Calculated properties

transition-state theory on optB88-vdW//r2SCAN+rVV10 predicts that the reaction O-H* + MoCl5 → O-MoCl4* + HCl on amorphous SiO₂ with 4.1 OH/nm² (surface cell area 1.45 nm², p = 10 Pa) (remark: not checked against measurements; one patch of a glass that a learned potential made; the slab has a lower form) has a kB T² d ln k_des/dT for the gaseous product at 250 °C of 0.32 eV and a log10 k in s⁻¹ for the product desorption step at 250 °C of 11.5.